First-principles data

Q: What does r²SCAN give for the 12 non-hydroxyl O atoms (those within 4 Å of the defect) at interstitial H (charge +1; as a hydroxyl; nearest metals Ga at 2.5 Å, In at 2.7 Å, In at 2.7 Å, In at 2.8 Å and Zn at 3.1 Å) in amorphous InGaZnO4 of low density (5.53 g/cm³) (remark: not checked against measurements; a learned potential made the glass; without the cell's charged background, about 0.2 eV higher per unit of positive charge)?
A: The mean initial-state O 1s binding-energy shift (relative to the same atoms without the defect) is 0.06 eV.